Calculated properties

Within DFT-PBE, tetragonal SrMnO3 in I4/mcm, no. 140 (cell parameters taken from CaMnO3) is found to have a largest on-site spin moment of 2.455 Bohr magnetons. Experimentally, unstrained SrMnO3 (cubic, Pm-3m) has an ordered moment of 2.6 μB (for Mn, 77 K). Pd2Si in P63/mmc (at 3 GPa) was studied in AM05, where its density of states within about 0.2 eV of the Fermi energy equals 0.441 states/eV per atom.